Calculations on BeZn5S5Se in P3m1 with PET-OMAD-S (machine-learned potential) yield a lowest optical phonon frequency at Γ (imaginary shown as negative) of 39.74 cm-1.
With SevenNet-0 (machine-learned potential), we obtain for Ir4Zn3Sn in I4/mmm a lowest optical phonon frequency at Γ (imaginary shown as negative) of 60.74 cm-1.
Calculations on BaLaNO in Pca21 with MACE-MPA-0 (machine-learned potential) (remark: doubtful: it relaxed to a cell whose proportions differ from the given one's by over 8%) yield a lowest optical phonon frequency at Γ (imaginary shown as negative) of 48.87 cm-1.
Calculations on Sc4In3N7 in I4/mmm (I4/mmm order with 57% unlike pairs) with PET-OMat-S+D3(BJ) (machine-learned potential) yield a lowest optical phonon frequency at Γ (imaginary shown as negative) of 79.12 cm-1.
Calculations on Y2ScAlO6 in R-3 (+1.6% uniaxial strain along [0001], other dimensions held) with SevenNet-l3i5 (machine-learned potential) yield a lowest optical phonon frequency at Γ (imaginary shown as negative) of 111.2 cm-1.
Calculations on Ru2CuAl4 in R-3m with SevenNet-0 (machine-learned potential) yield a lowest optical phonon frequency at Γ (imaginary shown as negative) of 103.3 cm-1.
Calculations on NaRuO3 in P2_1/m with SevenNet-0 (machine-learned potential) yield a lowest optical phonon frequency at Γ (imaginary shown as negative) of 65.23 cm-1.
Calculations on beta-manganese(II) pyrovanadate in C2/m with PET-OMat-S (machine-learned potential) yield a lowest optical phonon frequency at Γ (imaginary shown as negative) of 30.75 cm-1.
Calculations on RbAuTeSe2 in C2/c with PBEsol yield a lowest optical phonon frequency at Γ (imaginary shown as negative) of 23.47 cm-1.
Calculations on LiAgC2N2 in R-3m with PBEsol yield a lowest optical phonon frequency at Γ (imaginary shown as negative) of 62.42 cm-1, an optical absorption threshold at 10 per micron of 1.882 eV, a reflectance R at λ = 589 nm of 29.08 %, a real part of the complex refractive index at 589 nm of 2.575, an optical constant k at λ = 589 nm of 1.320 and a real part of the complex refractive index at 193 nm of 2.312.
Calculations on RbZnInCl6 in P312 with PBEsol yield a lowest optical phonon frequency at Γ (imaginary shown as negative) of 59.77 cm-1.
With Stillinger-Weber (force field), we obtain for HgCd4S5 in I-4 a lowest optical phonon frequency at Γ (imaginary shown as negative) of 100.7 cm-1.
With rVV10, we obtain for C4H2N2O4 in P2_1/c (at 4.5 GPa) a lowest optical phonon frequency at Γ (imaginary shown as negative) of 105.8 cm-1.
Calculations on Ta3NbC4 in Fmm2 with PET-OMat-S (machine-learned potential) yield a lowest optical phonon frequency at Γ (imaginary shown as negative) of 86.78 cm-1.
With PET-OMat-S (machine-learned potential), we obtain for WAu5 in P-62m a lowest optical phonon frequency at Γ (imaginary shown as negative) of 45.92 cm-1.
With SevenNet-0 (machine-learned potential), we obtain for GdAuOS in Cmme a lowest optical phonon frequency at Γ (imaginary shown as negative) of 28.69 cm-1.